Q: What does DFT-PBE give for the (101) surface of tetragonal CaCo₂As₂ (I4/mmm) (3.7 Å thick film)?
A: The average DOS within approximately ±0.2 eV of the Fermi level is 0.758 states/eV per atom, the spin polarisation in the vicinity of the Fermi level is -7.91 % and the maximum atom-resolved spin moment is 0.068 μB.

Q: What does WC give for monoclinic Al₂InB₃As₆ (Cm) (remark: doubtful: it includes the strain energy of another functional's geometry)?
A: The formation enthalpy is 0.06 eV per atom.

Task: estimate the hybrid DFT (HSE06) result for orthorhombic ordered Zn₀.₇₅Cd₀.₂₅Te₀.₅Se₀.₅ (Fmm2).
Answer: calculated electronic band gap 1.61 eV

Task: estimate the PW91 result for monoclinic Ag₆In₈BiSb (Cm).
Answer: average DOS within approximately ±0.4 eV of the Fermi level 0.364 states/eV per atom

Task: estimate the HSE03 result for the (100) surface of Sc3InN4 (I4/mmm) (6.8 Å film).
Answer: VBM depth below vacuum 4.37 eV

Q: What does hybrid DFT (HSE06) give for Sn_Te× in a sheet of SnPtTeSSe₂ (supercell of 36 atoms)?
A: The calculated maximum bandgap in the neighbourhood of the Fermi energy is 1.237 eV and the calculated energy gap between occupied and unoccupied states is 1.237 eV.

Task: estimate the hybrid DFT (HSE06) result for V_Pb× (site 2 of 2) in tetragonal ordered PbZr₀.₅Ti₀.₅O₃ (P4mm) (supercell of 30 atoms).
Answer: calculated maximum bandgap in the neighbourhood of the Fermi energy 1.685 eV and calculated energy gap between occupied and unoccupied states 1.393 eV

Q: What does PET-MAD-S 1.6 (machine-learned potential) give for rhombohedral Ba₂N (dibarium nitride) (R3̄m)?
A: The formation enthalpy is -0.62 eV per atom.